Simulation summary

Task: estimate the HSE06 result for monoclinic In₅N₃As₂ (space group C2).
Answer: volume 19.7 Å^3/atom

Task: estimate the HSE06 result for tetragonal CoPtNi₂Ag₄ (space group I4mm).
Answer: magnetization M 0.53 μB per atom

Q: What does r²SCAN give for cubic CmPd₃ (space group Pm3̄m) (+3% uniaxial strain along [110], other dimensions held)?
A: The near-Fermi-level density of states (DOS, window half-width ≈ 0.4 eV) is 0.421 states/eV per atom, the largest local spin magnetic moment μ_spin is 6.772 Bohr magnetons, the elastic strain energy is 9.631 meV atom⁻¹ and the uniaxial stress (+ tensile, − compressive) is 5.517 GPa.

Q: What does PET-MAD-S 1.6 (machine-learned potential) give for tetragonal ordered TaW₀.₅Mo₂.₅ (space group I4/mmm)?
A: The enthalpy of formation is -0.12 eV atom⁻¹.

Task: estimate the r²SCAN+D3(BJ) result for triclinic C₉H₈BrNO₂ (space group P1̄) (at 2 GPa) (remark: doubtful: the cell isn't fully relaxed).
Answer: hole conductivity effective mass (directional harmonic mean) 1.118 m_0

Q: What does r²SCAN give for Ga6AsP5 (space group C222)?
A: The volume is 20.6 Å^3/atom.

Task: estimate the DD-r²SCANH result for elpasolite cesium sodium scandium chloride (+2% biaxial strain in the (001) plane, other dimensions held).
Answer: theoretical direct gap E_g,dir 7.765 eV

Q: What does r²SCAN give for hexagonal Rh₃Co (space group P6₃/mmc) (remark: doubtful: it includes the strain energy of another functional's geometry)?
A: The enthalpy of formation is 0.01 eV atom⁻¹.